Computed values

* rhombohedral B4C: HSE computed band gap 2.51 eV [expt.: band gap = 2.09 eV (optical measurements)]
* rhombohedral BaSc2SnO6 (R32), at 12 GPa: GGA-PBEsol lattice constant a 5.563 Å, lattice constant c 13.70 Å, density 5.998 g/cm³, mean distance to the nearest neighbour 2.025 Å, shortest distance from O to its first shell of neighbours 1.973 Å, longest distance from O to its first shell of neighbours 2.149 Å
* rhombohedral Sc2LaAlO6 (R3): MACE-MPA-0 (machine-learned potential) shear modulus (Hill average) 61.21 GPa, Young's modulus (Hill average) 161.3 GPa, elastic constant C11 268.9 GPa, elastic constant C12 128.3 GPa, elastic constant C13 87.01 GPa, elastic constant C33 208.0 GPa
* Co2NiSi6 (I4/mmm): r²SCAN energy of formation -0.43 eV per atom
* cubic perovskite BaMoO3 (Pm-3m), +2% biaxial strain in the (110) plane: GGA-PBEsol density 7.046 g/cm³, mean distance to the nearest neighbour 2.176 Å, shortest distance from O to its first shell of neighbours 2.012 Å, longest distance from O to its first shell of neighbours 2.048 Å, strain normal to the (110) plane -1.610 % [expt.: unstrained BaMoO3 (perovskite type, Pm-3m): density = 7.079 g/cm³ (X-ray cell volume)]
* HfVSe4, free-standing 2D crystal, +4% biaxial strain in its plane: MS2 work function 5.89 eV
* Mg3CdZn2Te6 (P3m1): MACE-MPA-0+D3(BJ) (machine-learned potential) volume 32.0 Å³ per atom
* SiO2 (C2): PBE+D3 energy of formation -2.68 eV per atom [expt.: SiO2 (cristobalite): formation enthalpy = -909.5 kJ/mol, or -3.142 eV/atom (298 K, marked uncertain)]
* Cs3NbO8 (I-42m): GGA-PBEsol static permittivity 10.0
* Rb2CdSeSO6 (R-3m): GGA-PBE energy of formation -1.31 eV per atom
* ZrSnS4, sheet, -0.5% biaxial strain in its plane: HSE06@PBE computed band gap 1.11 eV
* tetragonal WP2 (I4/mmm): PBE+D3(BJ) density of states within about 0.2 eV of the Fermi level 0.548 states/eV per atom, mean Fermi velocity 6.844 10⁵ m/s